DFT results

Calculations on LaNiIn2 (Cmcm) with DFT-r2SCAN yield a colour CIELAB (L*) of 78, a colour CIELAB (a*) of -1, a colour CIELAB (b*) of 2 and a colour CIELAB (C*) of 2.
Calculations on Mg4Pd5Sn (P4/mmm) with DFT-r2SCAN yield a colour CIELAB (L*) of 84, a colour CIELAB (a*) of -1, a colour CIELAB (b*) of 20 and a colour CIELAB (C*) of 20.
With DFT-r2SCAN, we obtain for TiVC (Pnma) a colour CIELAB (L*) of 75, a colour CIELAB (a*) of 0.00, a colour CIELAB (b*) of 0.00 and a colour CIELAB (C*) of 1.
With DFT-r2SCAN, we obtain for SrSc2MgAu4 (R-3m) a colour CIELAB (L*) of 81, a colour CIELAB (a*) of 1, a colour CIELAB (b*) of 11 and a colour CIELAB (C*) of 11.
With DFT-r2SCAN, we obtain for Hf6RuSn2 (P-62m) a colour CIELAB (L*) of 76, a colour CIELAB (a*) of 0.00, a colour CIELAB (b*) of 4 and a colour CIELAB (C*) of 4.
With DFT-r2SCAN, we obtain for Ca6TaO8 (Fm-3m) a colour CIELAB (L*) of 27, a colour CIELAB (a*) of -4, a colour CIELAB (b*) of -11 and a colour CIELAB (C*) of 11.
With DFT-r2SCAN, we obtain for Hf6MnFe5 (Immm) a colour CIELAB (L*) of 77, a colour CIELAB (a*) of 4, a colour CIELAB (b*) of 0.00 and a colour CIELAB (C*) of 4.
Calculations on CaCuGa (C2/m) with DFT-r2SCAN yield a colour CIELAB (L*) of 82, a colour CIELAB (a*) of 1, a colour CIELAB (b*) of 4 and a colour CIELAB (C*) of 4.